Simulation summary

crystal; space group; case; method; remark; result
F2 Ge1; P2₁2₁2₁, orthorhombic; -0.5% isotropic strain within the (100) plane; rev-vdW-DF2; -; "longest F bond length in the first coordination shell 1.922 Å; strain perpendicular to the (100) plane 0.737 %"
F3 N3 Pb2 Zr2; Pmmm, orthorhombic; external pressure of 15 GPa; DFT-PBE; -; "longest F bond length in the first coordination shell 2.251 Å; change in cell volume -9.928 %"
Co1 F4 Li1; P2₁/c, monoclinic; -3% uniaxial strain parallel to [100]; DFT-PBE; not the ground state; "longest F bond length in the first coordination shell 2.021 Å; average transverse strain 0.815 %"